Calculated properties

reaction Hf(CH3O)(MeCp)2(CH3)* + H* → Hf(CH3O)(MeCp)2* + CH4* on Si-terminated HfSi(210) (axes b < c < a); harmonic transition-state theory on RPBE//rev-vdW-DF2; log10 of the forward rate constant in s⁻¹ (200 °C, per site at unit coverages) -0.7; log10 of the forward rate constant in s⁻¹ (300 °C, per site at unit coverages) 2.0; log10 of the forward rate constant in s⁻¹ (400 °C, per site at unit coverages) 3.9; log10 of the backward rate constant in s⁻¹ (300 °C, per site at unit coverages) -7.7
hydroxylated rutile SnO2(110), with 4.7 terminal OH and 4.7 bridging OH per nm², after replacing 9.3 OH per nm² by Br, reaction OH(surface) + HBr(g) → Br(surface) + H2O(g), 1.29 nm² cell; HSE06//r2SCAN+rVV10 (remark: not checked against measurements; its electronic state is in doubt; sensitive to the slab's thickness); mean reaction energy (from zero up to this coverage) 0.18 eV; mean reaction energy (from 7.0 per nm² up to this coverage) 1.04 eV
hafnium dioxide (space group Pca2_1), brittle cleavage parallel to the (100) crystallographic plane, polar orthorhombic structure, axes b < c < a, cut between atomic planes 0.17 Å apart, with O outermost on both sides; r²SCAN; rigid separation energy (at a rigid opening of 0.15 Å) 0.190 J/m²; rigid separation energy (at a rigid opening of 0.3 Å) 0.638 J/m²; rigid separation energy (at a rigid opening of 0.45 Å) 1.201 J/m²; rigid separation energy (at a rigid opening of 0.49 Å) 1.358 J/m²; rigid separation energy (at a rigid opening of 0.6 Å) 1.786 J/m²; rigid separation energy (at a rigid opening of 0.8 Å) 2.509 J/m²
In-Zn-O in the amorphous phase (In:Zn at. ratio 1:2), In atom (bonded to 6 O at 2.11 to 2.27 Å) (the lower in coupling of 2 such), defect-free, quenched sample 3; HSE06 on r2SCAN geometries (remark: such values missed their lab check, which had only other elements; a learned potential made the glass; the sign means little, as η is near 1); quadrupole coupling C_Q of ¹¹⁵In 65 MHz
V_Si near the SiO2/4H-SiC(11-20) interface, 3.8 Å into the 4H-SiC from interface 1, at a site bonded to 4 C, Fermi level at the VBM of 4H-SiC, against Si; r²SCAN (remark: one site in one model; the defect moves or rebonds away from this site; not checked against measurements); formation energy (charge +2) 4.83 eV; formation energy (charge +1) 5.59 eV; formation energy (charge 0) 7.21 eV
HfSiO4 (space group I41/amd), Sc on Hf's site, net spin 1 μB at charge 0 and 0 μB at charge -1; r²SCAN (remark: the same atoms are lower as another defect; depends on the cell's size; such energies were too low in their lab check); vertical emission energy if radiative (electron capture at charge 0) 5.58 eV; vertical photoionization energy (hole release from charge 0) 0.42 eV
alpha-aluminium oxide (space group R-3c), Cu_i–La_Al, charge 0, spin 1/2, about C1 symmetry, nucleus: Cu with 3 O at 1.95 to 2.00 Å and 1 Al at 2.17 Å, part of the defect and with the most spin; PBEsol on HSE06 geometries (remark: not checked against measurements; this charge is never the stable one); quadrupole coupling eQVzz/h of ⁶³Cu 8.17 MHz
amorphous phase of In-Ga-Zn-O with 1:4:1 cation stoichiometry, Ga atom (bonded to 4 O; 2.64 Å from the defect) at an O vacancy (charge +2; the missing O was bonded to 2 Ga and 1 Zn; nearest metals Ga at 2.3 Å, Zn at 2.4 Å, Ga at 2.6 Å, Ga at 3.5 Å and Ga at 3.6 Å); LAK on r2SCAN geometries (remark: such values missed their lab check; a learned potential made the glass); quadrupole coupling C_Q of ⁷¹Ga 23.7 MHz
aluminium antimonide (space group F-43m), Mn_i; r2SCAN+rVV10 with HSE06 band edges (remark: a lower state may be missing; a further charge may be stable); highest stable charge 2 e
added boron atom in amorphous TiSi, in one cell, at the highest saddle of the easiest endless path, with nearby atoms Si 1.96, Ti 2.06, Ti 2.21, Ti 2.28, Ti 2.33 Å away, without zero-point energy; RPBE on rescaled r2SCAN geometries (remark: not checked against measurements; the chain of hops may not join up in DFT; for H in metallic glasses such barriers are mostly above the measured ones; a learned potential made the glass); activation energy of permeation (per atom, from α-rhombohedral B) 1.46 eV; activation energy of diffusion 2.03 eV
one ruthenium atom incorporated substitutionally on the tantalum sublattice 0.9 Å beneath the epsilon-TaN(10-11) surface terminated by nitrogen; rev-vdW-DF2; height of Ru above the clean surface's top atoms -1.12 Å; displacement of Ru from the lattice site 0.32 Å; distance from Ru to the nearest N 2.02 Å; distance from Ru to the nearest Ta 2.54 Å; Bader charge of Ru 0.21 e; largest displacement of a host atom 0.10 Å
F on O's site in amorphous Ga-Zn oxide (Ga:Zn = 5:1), charge +1, as a fluoride ion, with F bonded to Ga at 1.95 Å, Ga at 2.15 Å, Ga at 2.18 Å; r²SCAN (remark: a learned potential made the glass); highest harmonic wavenumber of the defect's atoms, with the host held 390 cm-1; Bader charge of that F -0.79 e
the reaction NiCl2* → NiCl* + Cl* on Ni/Si-terminated NiSi(111) precovered with 2.6 H per nm², 1.16 nm² cell; rev-vdW-DF2 (remark: this method missed its lab check on clean surfaces' barriers; the layer rearranges into a higher form than its reference, and a lower one may exist); reverse activation barrier from the separately adsorbed products 0.73 eV; energy of the transition state relative to the gas-phase reactant -3.47 eV; energy of the transition state less that on the clean surface, both relative to the gas 0.47 eV
the aqueous cleavage of the Si-N bond of Si(CH3)(OH)2-NHSiH3 (a cluster model of SiCN) by H2PO4⁻, 3 further explicit waters, etchant at 1 mol/L, associative path; PBE0-D3(BJ)/SMD//B3LYP-D4 (remark: this method missed its lab check; ωB97M-V's Si-N barriers are far below those from measured etch rates); Gibbs energy barrier at 25 °C (largest rise from the reactants or any minimum reached first) 64.6 kJ/mol; log10 of the Eyring rate per bond in s⁻¹ (25 °C, 1 mol/L of etchant) 1.5
amorphous phase of In-Ga-Zn-O with 4:1:1 cation stoichiometry, O atom (bonded to 2 In and 1 Ga; 3.33 Å from the defect) at interstitial H (charge -1; as H on metal; nearest metals Zn at 1.6 Å, In at 1.9 Å, Ga at 2.8 Å, In at 2.9 Å and Ga at 3.0 Å); r²SCAN (remark: such values missed their lab check; a learned potential made the glass; usually not the lowest form at this charge; includes a lasting rearrangement of the glass); quadrupole coupling C_Q of ¹⁷O 2.31 MHz; field-gradient asymmetry η 0.74
Zr in place of one N atom in the top plane of the TiN(100) surface, Zr relaxes off the site; rev-vdW-DF2 (remark: metastable, as the impurity lies lower away from the site); height of Zr above the clean surface's top atoms 1.52 Å; displacement of Zr from the lattice site 1.52 Å; distance from Zr to the nearest Ti 2.78 Å; distance from Zr to the nearest N 3.38 Å; Bader charge of Zr -0.15 e; largest displacement of a host atom 0.14 Å